{"compound": "Al5InP6", "space_group": "P31m", "method": "PET-OMAD-S (machine-learned potential)", "polycrystalline shear modulus in the Voigt-Reuss-Hill approximation [GPa]": 38.56, "E_Hill [GPa]": 99.46, "maximum zone-centre phonon frequency ω_max of the modelled cell [cm-1]": 441.1, "energy relative to the composition-weighted average of InP and AlP in their P63mc forms [meV/atom]": 1.918}
{"compound": "Zn2CaAsSb", "space_group": "P3m1, trigonal", "system": "neutral antimony-site vacancy, 30-atom supercell", "method": "PBEsol", "average outward displacement of the defect's nearest neighbors [Å]": -0.412, "max. displacement of host atoms [Å]": 0.481}